PBEsol ΔSCF on HSE06 geometries run on Si(001)–SiO2 interface model 4, O atom (bonded to 2 Si at 1.62 Å with an angle of 125°; 7.5 Å into the amorphous SiO2 from the interface) in a stack (remark: atoms' shifts narrowly missed their lab check; one small model of the interface) finished: O 1s core-electron binding energy shift (ΔCEBE), with the a-SiO2 interior average set to zero = 0.00 eV, O 1s binding-energy shift in the initial-state approximation, referenced to the mean line inside the amorphous SiO2 layer = -0.07 eV, final-state (relaxation) component of the O 1s chemical shift referenced to the mean peak position inside the amorphous SiO2 = 0.07 eV